First-principles data

CrCuS2 (R3m, no. 160), (11-20)-oriented surface, 5.2 Å film; PBE; largest local magnetic moment (spin contribution): 2.907 Bohr magnetons